Relaxed structures from a DFT study of Be on Zr's site in HfZrO4 (P-1)

They can include metastable forms and reference structures, such as a clean host or a free molecule. Learned potentials proposed many of the starting structures, and made any amorphous part.

A periodic cell (BeHf24O96Zr23, charge +2), relaxed in r2SCAN with forces of up to 0.16 eV/Å left:
144
Lattice="4.2063 -10.4216 -5.2528 -4.2767 -10.3946 5.2606 -6.9153 -0.0147 -10.4522" pbc="T T T"
Zr -3.608 -10.686 -14.148
O -2.485 -9.194 -12.843
O -4.396 -11.341 -12.257
O -4.325 -6.11 -12.249
Hf -3.175 -12.817 -11.59
Be -1.735 -10.114 -11.62
Hf -3.16 -7.624 -11.536
O -4.88 -13.943 -11.245
O -4.869 -8.702 -11.237
O -1.728 -11.529 -10.724
O -6.734 -11.722 -10.559
O -6.708 -6.503 -10.552
O -6.701 -1.304 -10.582
O -6.72 -16.956 -10.528
O -2.041 -9.114 -10.345
O -3.957 -17.38 -9.62
O -3.92 -12.195 -9.646
O -3.896 -6.97 -9.637
Hf -5.632 -13.255 -9.367
Hf -5.629 -8.036 -9.352
Hf -0.519 -8.04 -9.353
Hf -5.71 -18.424 -9.298
Hf -5.616 -2.837 -9.342
Zr -2.735 -10.663 -8.966
Zr -7.885 -15.852 -8.905
Zr -2.741 -15.839 -8.946
Zr -7.83 -10.652 -8.904
Zr -7.83 -5.451 -8.914
Zr -2.71 -5.456 -8.939
O -4.45 -9.549 -8.652
O 0.701 -9.511 -8.683
O -4.422 -4.35 -8.656
O -4.467 -14.768 -8.64
O -1.136 -11.778 -8.033
O -1.106 -6.615 -7.967
O -6.363 -1.483 -8.009
O -6.309 -17.011 -7.911
O -6.259 -11.787 -7.935
O -6.244 -6.581 -7.929
O -6.761 -14.28 -7.688
O -1.636 -14.265 -7.744
O -6.752 -9.072 -7.69
O -1.621 -9.081 -7.73
O -6.744 -3.937 -7.697
O 1.647 -11.368 -7.127
O -3.424 -16.506 -7.038
O -8.574 -11.34 -7.002
O -3.439 -11.323 -7.036
O -8.606 -6.191 -7.018
O -3.399 -6.074 -7.003
O -4.323 -20.246 -6.932
Zr -5.138 -10.199 -6.761
Zr -0.04 -10.21 -6.774
Zr -5.174 -15.423 -6.723
Zr -5.155 -5.004 -6.75
Hf -2.153 -17.957 -6.364
Hf -7.397 -12.829 -6.286
Hf -2.277 -12.823 -6.326
Hf -7.403 -7.616 -6.264
Hf -2.236 -7.612 -6.313
O -3.96 -19.086 -6.163
O -3.962 -3.369 -6.132
O -9.104 -13.876 -5.977
O -3.991 -13.913 -5.99
O -3.956 -8.675 -6.027
O 1.176 -8.736 -6.023
O -8.996 -8.866 -5.761
O -0.733 -11.711 -5.371
O -5.844 -16.903 -5.316
O -5.811 -11.7 -5.309
O -5.845 -6.496 -5.323
O -0.676 -6.49 -5.338
O -1.179 -14.35 -5.123
O -6.312 -14.338 -5.072
O -6.25 -9.148 -5.1
O -1.163 -9.144 -5.114
O -6.229 -3.895 -5.109
O -1.136 -3.936 -5.105
O -3.052 -1.597 -4.622
O -3.064 -17.404 -4.526
O 2.07 -12.129 -4.476
O 2.109 -6.934 -4.456
O -3.065 -12.156 -4.412
O -2.995 -6.947 -4.414
O -8.168 -12.068 -4.311
Hf -4.704 -2.768 -4.192
Hf -4.729 -13.284 -4.126
Hf 0.392 -13.246 -4.143
Hf 0.411 -8.051 -4.134
Hf -4.687 -8.017 -4.137
Zr -6.863 -10.61 -3.798
Zr -1.833 -15.878 -3.732
Zr -1.833 -10.654 -3.715
Zr -1.796 -5.45 -3.68
O -3.508 -4.238 -3.464
O -3.548 -14.777 -3.432
O 1.571 -14.739 -3.413
O -3.592 -9.571 -3.415
O 1.581 -9.517 -3.398
O -8.551 -9.461 -3.106
O -0.261 -16.999 -2.728
O -0.274 -11.788 -2.737
O -5.316 -6.552 -2.725
O -0.221 -6.576 -2.716
O -5.669 -11.767 -2.593
O -0.747 -19.497 -2.461
O -5.811 -14.31 -2.465
O -0.758 -14.296 -2.496
O -5.869 -9.062 -2.475
O -0.761 -9.073 -2.493
O -0.702 -3.86 -2.494
O -2.574 -16.569 -1.843
O -2.598 -11.341 -1.808
O -2.547 -6.092 -1.815
Zr -4.234 -15.447 -1.502
Zr 0.832 -15.411 -1.511
Zr -4.258 -10.185 -1.472
Zr 0.838 -10.19 -1.512
Zr 0.878 -4.981 -1.498
Zr -4.246 -4.934 -1.524
Hf -1.395 -18.04 -1.062
Hf -1.377 -12.818 -1.085
Hf -1.356 -7.596 -1.078
Hf -1.344 -2.39 -1.085
Hf -6.395 -12.966 -0.961
O -3.094 -13.912 -0.769
O -3.069 -8.699 -0.773
O -3.05 -3.484 -0.779
O -4.906 -11.702 -0.069
O -4.885 -6.465 -0.1
O -0.303 -14.36 0.125
O -5.385 -9.115 0.144
O -0.281 -9.133 0.133
O -0.253 -3.926 0.129
O -0.3 -19.53 0.177
O -2.132 -12.126 0.813
O -2.123 -6.932 0.794
Hf -3.807 -13.205 1.145
Hf -3.8 -8.03 1.137
Zr -6.064 -10.608 1.545
O -2.664 -14.717 1.849
O -2.615 -9.483 1.898
O -4.483 -11.755 2.531
Zr -3.368 -10.205 3.776

A periodic cell (BeHf24O96Zr23, charge +2), relaxed in r2SCAN with forces of up to 0.22 eV/Å left:
144
Lattice="4.2063 -10.4216 -5.2528 -4.2767 -10.3946 5.2606 -6.9153 -0.0147 -10.4522" pbc="T T T"
Zr -3.62 -10.742 -14.203
O -2.348 -9.159 -12.968
O -4.329 -11.358 -12.312
O -4.324 -6.121 -12.259
Hf -3.176 -12.855 -11.565
Hf -3.128 -7.597 -11.464
O -4.887 -13.934 -11.261
O -4.799 -8.739 -11.248
O -1.555 -11.746 -10.692
O -6.776 -16.903 -10.601
O -6.718 -11.721 -10.577
O -6.713 -6.522 -10.568
O -6.705 -1.317 -10.581
O -2.025 -9.012 -10.244
O -3.974 -17.32 -9.731
O -3.901 -12.16 -9.69
O -3.921 -6.917 -9.662
Hf -5.712 -18.299 -9.495
Hf -5.627 -13.255 -9.376
Hf -5.619 -8.056 -9.364
Hf -5.607 -2.875 -9.401
Hf -0.587 -7.995 -9.234
Zr -2.74 -15.863 -8.958
Zr -2.697 -10.624 -9.017
Zr -7.91 -15.837 -8.912
Zr -7.849 -10.667 -8.939
Zr -7.844 -5.462 -8.938
Zr -2.719 -5.409 -8.926
O -4.427 -9.542 -8.653
O 0.642 -9.545 -8.742
O -4.448 -14.758 -8.643
O -4.421 -4.321 -8.641
O -6.268 -11.798 -7.957
O -1.152 -11.778 -8.013
O -6.256 -6.596 -7.952
O -6.169 -1.441 -7.952
O -6.325 -17.022 -7.942
O -1.157 -6.573 -7.916
O -6.762 -14.293 -7.718
O -1.65 -14.286 -7.745
O -6.746 -9.091 -7.721
O -1.635 -9.074 -7.669
O -6.758 -3.907 -7.732
O -5.272 -19.922 -7.268
O -3.514 -16.667 -7.091
O -3.448 -11.318 -7.063
O 1.674 -11.307 -7.072
O -8.593 -11.329 -7.044
O -8.599 -6.149 -7.048
O -3.45 -6.114 -7.023
Zr -5.164 -10.228 -6.751
Zr -0.057 -10.229 -6.762
Be -5.087 -0.897 -6.838
Zr -5.185 -15.417 -6.744
Zr -5.173 -5.016 -6.737
Hf -7.41 -12.816 -6.315
Hf -2.291 -12.815 -6.347
Hf -7.378 -7.622 -6.325
Hf -2.287 -7.612 -6.27
O 1.138 -8.713 -6.057
O -9.114 -13.912 -6.01
O -3.981 -13.937 -6.025
O -9.079 -8.743 -5.965
O -4.001 -8.704 -6.006
O -3.963 -3.516 -6.023
O -0.704 -16.893 -5.367
O -0.723 -11.719 -5.371
O -5.827 -16.876 -5.291
O -5.837 -11.722 -5.322
O -5.832 -6.524 -5.326
O -0.695 -6.504 -5.334
O -1.193 -14.369 -5.129
O -6.326 -14.338 -5.1
O -6.343 -9.169 -5.069
O -1.167 -9.158 -5.092
O -6.291 -3.96 -5.11
O -1.153 -3.941 -5.123
O -3.111 -17.475 -4.588
O 2.089 -12.171 -4.466
O -8.207 -12.092 -4.452
O 2.11 -6.947 -4.475
O -3.041 -12.171 -4.435
O -3.029 -6.967 -4.401
O -3.002 -1.754 -4.442
Hf 0.358 -13.253 -4.161
Hf -4.745 -13.253 -4.143
Hf -4.742 -8.06 -4.137
Hf 0.408 -8.047 -4.145
Hf -4.724 -2.826 -4.15
Zr -1.893 -15.879 -3.736
Zr -6.95 -10.705 -3.667
Zr -1.839 -10.658 -3.713
Zr -1.809 -5.444 -3.709
O 1.547 -14.751 -3.459
O -3.605 -14.793 -3.441
O -3.589 -9.567 -3.416
O 1.649 -9.516 -3.424
O -3.533 -4.325 -3.427
O -8.711 -9.36 -3.254
O -0.304 -16.997 -2.76
O -5.422 -11.772 -2.712
O -0.247 -11.79 -2.747
O -5.331 -6.559 -2.718
O -0.227 -6.588 -2.734
O -0.768 -19.491 -2.494
O -5.879 -14.264 -2.473
O -0.784 -14.295 -2.523
O -0.708 -9.085 -2.498
O -0.721 -3.865 -2.513
O -5.912 -9.064 -2.449
O -2.63 -16.563 -1.86
O -7.812 -11.395 -1.834
O -2.559 -11.31 -1.796
O -2.524 -6.084 -1.788
Zr 0.825 -15.395 -1.562
Zr -4.309 -15.392 -1.482
Zr -4.268 -10.209 -1.495
Zr 0.874 -10.206 -1.529
Zr 0.859 -5.01 -1.526
Zr -4.228 -4.946 -1.525
Hf -1.444 -18.033 -1.106
Hf -6.543 -12.812 -1.055
Hf -1.378 -12.819 -1.088
Hf -1.362 -7.611 -1.091
Hf -6.32 -7.521 -1.108
Hf -1.35 -2.401 -1.116
O -3.098 -13.899 -0.799
O -3.099 -8.68 -0.8
O -3.074 -3.45 -0.808
O -4.964 -11.687 -0.103
O -0.319 -19.539 0.143
O -0.294 -14.344 0.112
O -5.431 -9.115 0.125
O -0.251 -9.144 0.106
O -0.264 -3.944 0.096
O -2.142 -12.151 0.794
O -2.123 -6.964 0.801
Hf -3.864 -13.22 1.1
Hf -3.819 -8.041 1.118
Zr -6.102 -10.626 1.536
O -2.698 -14.734 1.816
O -2.658 -9.533 1.82
O -4.499 -11.765 2.511
Zr -3.392 -10.209 3.725

A periodic cell (BeHf12O48Zr11, charge -1, atomic moments summing to 0.8 μB), relaxed in r2SCAN with forces of up to 0.13 eV/Å left:
72
Lattice="-6.0065 5.1987 -5.2178 -6.0416 -5.2094 -5.2139 -3.3502 0.0228 10.493" pbc="T T T"
O -8.665 -1.022 -7.044
Be -10.17 -0.936 -6.769
Hf -7.363 -2.397 -6.304
Hf -7.298 2.864 -6.281
O -8.968 1.649 -5.923
O -10.871 -1.302 -5.387
O -6.267 -3.939 -5.15
O -6.247 1.28 -5.091
O -11.475 1.417 -4.963
O -8.117 -1.754 -4.405
O -8.081 3.47 -4.399
Hf -9.835 -2.822 -4.109
Hf -9.847 2.395 -4.095
Zr -12.024 -0.161 -3.729
Zr -6.928 -0.238 -3.686
O -8.64 0.894 -3.417
O -10.47 -1.336 -2.731
O -5.296 -1.312 -2.712
O -5.216 3.832 -2.663
O -6.029 -3.737 -2.608
O -5.83 1.363 -2.478
O -10.93 1.351 -2.413
O -12.78 -0.864 -1.799
O -7.638 -0.888 -1.789
O -2.527 -0.918 -1.804
O -7.622 4.325 -1.787
Zr -9.358 0.213 -1.469
Zr -4.257 0.224 -1.499
Zr -14.482 0.26 -1.482
Hf -6.429 -2.452 -1.082
Hf -6.471 2.828 -1.058
O -8.207 -3.456 -0.767
O -8.171 1.735 -0.756
O -3.038 1.708 -0.778
O -10.059 -1.261 -0.094
O -4.882 -1.265 -0.094
O -5.378 1.285 0.138
O -10.482 1.31 0.188
O -12.392 -1.674 0.807
O -7.282 -1.659 0.81
O -7.192 3.508 0.81
Hf -8.965 -2.767 1.116
Hf -8.921 2.404 1.136
Zr -6.044 -0.223 1.536
Zr -11.273 -0.151 1.627
Zr -0.841 -0.163 1.574
O -7.768 -4.269 1.835
O -2.65 0.851 1.797
O -7.736 0.929 1.856
O -12.834 1.035 1.889
O -4.463 -1.347 2.53
O -9.546 3.888 2.54
O -9.623 -1.306 2.555
O -10.081 -3.818 2.764
O -10.044 1.401 2.805
O -4.931 1.377 2.76
O -6.774 -0.885 3.442
Zr -3.348 0.247 3.726
Zr -8.489 0.238 3.754
Hf -5.574 2.861 4.15
Hf -5.581 -2.368 4.197
O -7.28 -3.459 4.487
O -7.273 1.744 4.472
O -3.997 -1.251 5.142
O -9.164 -1.251 5.156
O -9.096 3.96 5.184
O -4.487 1.308 5.37
O -6.353 -1.651 6.043
Hf -8.069 -2.813 6.409
Hf -8.026 2.4 6.353
Zr -5.139 -0.194 6.774
O -6.839 0.941 7.097

A periodic cell (BeHf24O96Zr23, charge -2), relaxed in r2SCAN:
144
Lattice="4.2063 -10.4216 -5.2528 -4.2767 -10.3946 5.2606 -6.9153 -0.0147 -10.4522" pbc="T T T"
Zr -3.537 -10.642 -14.12
O -2.661 -8.975 -13.095
O -4.281 -6.118 -12.262
O -4.346 -11.301 -12.239
Hf -3.078 -7.696 -11.562
Hf -3.096 -12.764 -11.55
O -4.853 -13.902 -11.257
O -4.869 -8.677 -11.263
O -6.733 -11.704 -10.561
O -6.701 -6.496 -10.558
O -6.663 -1.298 -10.581
O -6.723 -16.917 -10.547
O -1.634 -11.796 -10.467
O -2.145 -9.038 -10.231
O -3.965 -12.112 -9.665
O -3.916 -6.923 -9.651
O -3.917 -17.367 -9.638
Hf -5.606 -13.234 -9.374
Hf -0.495 -8.085 -9.414
Hf -5.59 -8.036 -9.362
Hf -5.65 -18.485 -9.298
Hf -5.605 -2.837 -9.341
Zr -2.664 -10.641 -8.992
Zr -2.694 -5.461 -8.952
Zr -7.839 -15.867 -8.902
Zr -2.725 -15.857 -8.943
Zr -7.834 -10.646 -8.917
Zr -7.808 -5.445 -8.907
O 0.71 -9.551 -8.661
O -4.448 -9.55 -8.655
O -4.44 -14.736 -8.646
O -4.408 -4.335 -8.643
O -1.105 -6.587 -7.973
O -6.335 -1.485 -7.996
O -6.215 -16.951 -7.937
O -6.262 -11.78 -7.947
O -1.089 -11.769 -7.924
O -6.236 -6.59 -7.935
O -6.756 -14.265 -7.705
O -1.627 -14.254 -7.728
O -6.749 -9.074 -7.698
O -1.582 -9.08 -7.697
O -6.724 -3.924 -7.687
O -3.429 -16.484 -7.01
O -8.565 -11.307 -7.005
O -3.418 -11.304 -7.034
O 1.721 -11.297 -7.039
O -8.56 -6.131 -7.002
O -3.398 -6.095 -7.013
Zr -5.134 -10.202 -6.755
Zr -5.176 -15.402 -6.728
Zr -0.014 -10.2 -6.741
Zr -5.137 -4.997 -6.726
Hf -2.275 -17.994 -6.299
Hf -7.393 -12.811 -6.299
Hf -2.251 -12.798 -6.313
Hf -7.379 -7.618 -6.275
Hf -2.226 -7.609 -6.317
O -3.969 -19.105 -6.011
O -9.104 -13.886 -6.005
O -3.97 -13.88 -6.018
O -3.947 -8.683 -6.023
O 1.179 -8.675 -6.04
O -3.952 -3.448 -6.045
O -9.054 -8.743 -5.932
O -5.825 -16.885 -5.325
O -0.695 -16.897 -5.34
O -5.817 -11.707 -5.343
O -0.683 -11.697 -5.326
O -5.796 -6.517 -5.325
O -0.669 -6.49 -5.347
O -6.301 -14.336 -5.09
O -1.159 -14.343 -5.108
O -6.263 -9.149 -5.091
O -1.141 -9.139 -5.099
O -6.258 -3.975 -5.096
O -1.135 -3.932 -5.116
O -3.03 -17.351 -4.419
O 2.121 -12.153 -4.44
O -8.148 -12.141 -4.384
O -3.01 -12.149 -4.412
O -2.982 -6.957 -4.409
O 2.142 -6.956 -4.436
O -2.959 -1.764 -4.403
Hf -4.727 -13.235 -4.128
Hf 0.425 -13.228 -4.14
Hf -4.704 -8.023 -4.123
Hf 0.432 -8.04 -4.135
Hf -4.727 -2.779 -4.14
Zr -1.831 -15.847 -3.699
Zr -6.935 -10.647 -3.714
Zr -1.806 -10.64 -3.696
Zr -1.801 -5.424 -3.703
O 1.579 -14.753 -3.429
O -3.558 -14.739 -3.415
O 1.551 -9.57 -3.444
O -3.537 -9.54 -3.419
O -3.53 -4.342 -3.427
O -8.61 -9.475 -3.249
O -0.248 -16.979 -2.723
O -5.358 -11.759 -2.737
O -0.24 -11.781 -2.72
O -5.335 -6.55 -2.712
O -0.209 -6.57 -2.727
O -0.75 -19.462 -2.5
O -0.727 -14.267 -2.483
O -5.865 -14.243 -2.47
O -0.735 -9.056 -2.482
O -5.826 -9.03 -2.474
O -0.688 -3.856 -2.489
O -2.554 -16.489 -1.781
O -2.542 -11.292 -1.781
O -2.517 -6.081 -1.781
O -7.58 -11.153 -1.718
Be -8.437 -9.857 -1.712
Zr -4.295 -15.391 -1.5
Zr 0.864 -15.387 -1.501
Zr -4.27 -10.182 -1.499
Zr 0.872 -10.188 -1.516
Zr -4.246 -4.969 -1.511
Zr 0.915 -5.001 -1.519
Hf -1.375 -18.004 -1.069
Hf -6.53 -12.758 -1.061
Hf -1.369 -12.805 -1.073
Hf -1.346 -7.592 -1.074
Hf -1.322 -2.381 -1.066
O -3.089 -13.88 -0.786
O -3.067 -8.67 -0.788
O -3.045 -3.465 -0.791
O -4.927 -11.685 -0.099
O -0.283 -19.552 0.083
O -0.278 -14.339 0.127
O -5.381 -9.125 0.145
O -0.265 -9.128 0.131
O -0.237 -3.931 0.131
O -2.129 -12.145 0.825
O -2.102 -6.942 0.822
Hf -3.843 -13.228 1.114
Hf -3.819 -8.015 1.114
Zr -6.061 -10.626 1.548
O -2.661 -14.738 1.817
O -2.642 -9.514 1.832
O -4.47 -11.758 2.517
Zr -3.38 -10.182 3.741

A periodic cell (BeHf24O96Zr23), relaxed in r2SCAN:
144
Lattice="4.2063 -10.4216 -5.2528 -4.2767 -10.3946 5.2606 -6.9153 -0.0147 -10.4522" pbc="T T T"
Zr -3.556 -10.606 -14.142
O -2.634 -8.968 -13.126
O -4.31 -11.318 -12.289
O -4.296 -6.131 -12.275
Hf -3.172 -12.821 -11.55
Hf -3.061 -7.683 -11.577
O -4.872 -13.919 -11.251
O -4.828 -8.706 -11.256
O -1.525 -11.749 -10.654
O -6.733 -16.923 -10.555
O -6.712 -11.698 -10.571
O -6.701 -6.498 -10.564
O -6.681 -1.283 -10.54
O -2.065 -9.033 -10.255
O -3.967 -17.275 -9.672
O -3.894 -12.132 -9.683
O -3.905 -6.915 -9.667
Hf -5.626 -13.223 -9.363
Hf -5.586 -8.023 -9.363
Hf -5.597 -2.832 -9.381
Hf -5.692 -18.402 -9.302
Hf -0.587 -8.009 -9.3
Zr -2.744 -15.821 -8.951
Zr -2.685 -10.605 -9.001
Zr -2.718 -5.428 -8.958
Zr -7.864 -15.842 -8.905
Zr -7.839 -10.629 -8.924
Zr -7.828 -5.455 -8.923
O 0.652 -9.549 -8.745
O -4.444 -14.691 -8.64
O -4.426 -9.529 -8.647
O -4.406 -4.29 -8.635
O -1.13 -11.754 -7.999
O -1.137 -6.575 -7.951
O -6.238 -16.905 -7.933
O -6.253 -11.75 -7.95
O -6.244 -6.563 -7.946
O -6.109 -1.38 -7.899
O -6.765 -14.233 -7.713
O -1.61 -14.243 -7.735
O -6.739 -9.059 -7.689
O -1.613 -9.059 -7.684
O -6.744 -3.862 -7.717
O -8.594 -11.329 -7.052
O 1.695 -11.291 -7.059
O -3.396 -16.389 -7.012
O -3.421 -11.281 -7.046
O -8.599 -6.179 -7.035
O -3.425 -6.09 -7.028
O -4.079 -19.044 -6.873
Zr -0.029 -10.203 -6.763
Be -5.025 -0.979 -6.778
Zr -5.176 -15.374 -6.73
Zr -5.15 -10.194 -6.733
Zr -5.157 -4.999 -6.734
Hf -2.279 -18.006 -6.436
Hf -7.393 -12.773 -6.299
Hf -2.27 -12.789 -6.331
Hf -7.385 -7.616 -6.25
Hf -2.256 -7.59 -6.289
O 1.163 -8.683 -6.066
O -9.086 -13.892 -5.978
O -3.997 -13.839 -6.024
O -3.958 -8.679 -6.015
O -3.941 -3.506 -6.006
O -8.992 -8.848 -5.77
O -0.729 -16.907 -5.363
O -0.693 -11.7 -5.362
O -5.816 -16.879 -5.319
O -5.831 -11.69 -5.313
O -5.816 -6.505 -5.331
O -0.672 -6.483 -5.348
O -1.175 -14.352 -5.118
O -6.316 -14.317 -5.087
O -6.273 -9.144 -5.063
O -1.142 -9.135 -5.104
O -6.272 -3.933 -5.1
O -1.125 -3.93 -5.108
O -3.114 -17.478 -4.578
O 2.119 -6.925 -4.478
O 2.124 -12.151 -4.437
O -3.015 -12.149 -4.415
O -8.211 -12.023 -4.438
O -2.993 -6.94 -4.412
O -2.966 -1.765 -4.415
Hf 0.423 -8.028 -4.152
Hf -4.734 -13.219 -4.136
Hf 0.411 -13.238 -4.147
Hf -4.699 -8.043 -4.128
Hf -4.698 -2.819 -4.122
Zr -1.879 -15.887 -3.762
Zr -1.797 -10.643 -3.709
Zr -1.79 -5.423 -3.696
Zr -6.956 -10.638 -3.619
O -3.589 -14.778 -3.461
O 1.58 -9.552 -3.462
O 1.578 -14.738 -3.422
O -3.504 -9.534 -3.417
O -3.524 -4.335 -3.413
O -8.419 -9.149 -3
O -0.279 -16.978 -2.748
O -0.224 -11.788 -2.732
O -5.41 -11.747 -2.704
O -5.358 -6.57 -2.725
O -0.21 -6.568 -2.731
O -0.76 -19.467 -2.52
O -5.853 -14.252 -2.465
O -0.759 -14.292 -2.507
O -5.772 -9.07 -2.488
O -0.707 -9.062 -2.486
O -0.691 -3.848 -2.488
O -2.603 -16.544 -1.866
O -7.786 -11.412 -1.801
O -2.536 -11.313 -1.804
O -2.529 -6.093 -1.792
Zr -4.28 -15.384 -1.497
Zr 0.833 -15.405 -1.529
Zr -4.238 -10.191 -1.495
Zr 0.88 -10.181 -1.524
Zr -4.251 -4.972 -1.501
Zr 0.907 -4.995 -1.518
Hf -1.397 -18.013 -1.093
Hf -1.359 -12.808 -1.089
Hf -1.344 -7.59 -1.079
Hf -1.339 -2.375 -1.068
Hf -6.506 -12.814 -1.044
O -3.079 -13.892 -0.789
O -3.05 -8.697 -0.768
O -3.05 -3.467 -0.791
O -4.934 -11.684 -0.095
O -0.299 -19.527 0.062
O -0.278 -14.332 0.121
O -5.415 -9.123 0.108
O -0.247 -9.119 0.125
O -0.235 -3.926 0.117
O -2.137 -12.112 0.793
O -2.129 -6.916 0.789
Hf -3.841 -13.205 1.12
Hf -3.839 -8.012 1.094
Zr -6.082 -10.61 1.533
O -2.659 -14.706 1.833
O -2.616 -9.448 1.884
O -4.476 -11.744 2.531
Zr -3.377 -10.174 3.742

A periodic cell (BeHf24O96Zr23, charge -1, atomic moments summing to 0.8 μB), relaxed in r2SCAN:
144
Lattice="4.2063 -10.4216 -5.2528 -4.2767 -10.3946 5.2606 -6.9153 -0.0147 -10.4522" pbc="T T T"
Zr -3.538 -10.601 -14.129
O -2.689 -8.969 -13.104
O -4.316 -11.314 -12.269
O -4.296 -6.121 -12.27
Hf -3.092 -7.683 -11.578
Hf -3.167 -12.818 -11.543
O -4.866 -8.69 -11.264
O -4.877 -13.898 -11.249
O -1.527 -11.736 -10.654
O -6.754 -16.896 -10.565
O -6.712 -11.698 -10.564
O -6.709 -6.498 -10.565
O -6.666 -1.287 -10.536
O -2.136 -9.022 -10.242
O -3.944 -17.318 -9.677
O -3.886 -12.144 -9.666
O -3.921 -6.918 -9.663
Hf -5.616 -13.232 -9.355
Hf -5.601 -8.027 -9.368
Hf -0.525 -8.04 -9.374
Hf -5.586 -2.842 -9.377
Hf -5.659 -18.463 -9.321
Zr -2.689 -10.597 -8.996
Zr -2.706 -5.451 -8.954
Zr -7.85 -15.861 -8.909
Zr -2.738 -15.857 -8.948
Zr -7.837 -10.636 -8.922
Zr -7.827 -5.439 -8.922
O -4.443 -9.541 -8.652
O 0.697 -9.535 -8.702
O -4.434 -14.715 -8.631
O -4.412 -4.318 -8.639
O -1.128 -11.764 -7.993
O -1.119 -6.571 -7.963
O -6.232 -16.94 -7.94
O -6.251 -11.767 -7.949
O -6.246 -6.57 -7.948
O -6.122 -1.393 -7.891
O -6.757 -14.254 -7.707
O -1.627 -14.259 -7.722
O -6.747 -9.062 -7.708
O -1.596 -9.067 -7.702
O -6.741 -3.862 -7.713
O -3.469 -16.545 -7.028
O -8.569 -11.293 -7.016
O -3.424 -11.28 -7.037
O 1.701 -11.295 -7.047
O -8.558 -6.091 -7.015
O -3.422 -6.1 -7.027
Zr -0.028 -10.2 -6.756
Be -5.032 -0.945 -6.785
Zr -5.189 -15.392 -6.729
Zr -5.159 -10.194 -6.726
Zr -5.152 -4.997 -6.735
Hf -2.233 -17.976 -6.315
Hf -7.39 -12.785 -6.294
Hf -2.276 -12.791 -6.322
Hf -7.388 -7.6 -6.286
Hf -2.247 -7.598 -6.307
O 1.159 -8.675 -6.061
O -9.103 -13.889 -6.004
O -3.98 -13.88 -6.013
O -9.101 -8.673 -6.012
O -3.957 -8.68 -6.016
O -3.937 -3.516 -6
O -3.902 -19.192 -5.934
O -0.696 -11.694 -5.354
O -5.82 -16.891 -5.326
O -0.697 -16.892 -5.343
O -5.834 -11.687 -5.321
O -5.801 -6.49 -5.325
O -0.676 -6.492 -5.346
O -6.31 -14.332 -5.088
O -1.165 -14.335 -5.111
O -6.287 -9.125 -5.091
O -1.151 -9.137 -5.106
O -6.276 -3.937 -5.092
O -1.128 -3.938 -5.109
O -3.034 -17.344 -4.426
O 2.136 -12.151 -4.425
O -8.176 -12.12 -4.431
O -3.027 -12.14 -4.415
O 2.129 -6.954 -4.447
O -2.998 -6.944 -4.41
O -2.972 -1.757 -4.416
Hf -4.758 -13.2 -4.119
Hf 0.419 -13.217 -4.144
Hf -4.724 -8.031 -4.127
Hf 0.424 -8.035 -4.147
Hf -4.702 -2.82 -4.125
Zr -1.851 -15.832 -3.704
Zr -1.818 -10.636 -3.706
Zr -1.796 -5.429 -3.699
Zr -7.064 -10.585 -3.63
O 1.562 -9.573 -3.464
O -3.573 -14.72 -3.415
O 1.564 -14.744 -3.439
O -3.542 -9.534 -3.416
O -8.635 -9.414 -3.401
O -3.523 -4.324 -3.406
O -0.259 -16.972 -2.733
O -0.24 -11.772 -2.729
O -5.406 -11.745 -2.683
O -0.217 -6.571 -2.733
O -5.343 -6.546 -2.712
O -0.761 -19.461 -2.511
O -5.871 -14.253 -2.469
O -0.738 -14.26 -2.486
O -0.724 -9.059 -2.49
O -5.84 -9.034 -2.466
O -0.693 -3.85 -2.488
O -2.564 -16.483 -1.788
O -7.802 -11.432 -1.798
O -2.542 -11.289 -1.785
O -2.518 -6.076 -1.779
Zr -4.288 -15.385 -1.497
Zr 0.839 -15.398 -1.512
Zr -4.276 -10.189 -1.504
Zr 0.869 -10.186 -1.528
Zr -4.242 -4.961 -1.497
Zr 0.903 -5.001 -1.524
Hf -1.387 -18.002 -1.082
Hf -6.507 -12.799 -1.058
Hf -1.369 -12.8 -1.074
Hf -1.353 -7.596 -1.078
Hf -1.327 -2.375 -1.06
O -3.092 -13.869 -0.783
O -3.08 -8.665 -0.792
O -3.047 -3.452 -0.789
O -4.935 -11.681 -0.083
O -0.305 -19.543 0.071
O -0.277 -14.325 0.134
O -5.399 -9.122 0.136
O -0.269 -9.127 0.12
O -0.239 -3.927 0.117
O -2.122 -12.141 0.821
O -2.109 -6.943 0.82
Hf -3.84 -13.221 1.122
Hf -3.825 -8.016 1.113
Zr -6.067 -10.628 1.546
O -2.668 -14.733 1.817
O -2.657 -9.524 1.811
O -4.475 -11.754 2.536
Zr -3.381 -10.167 3.736
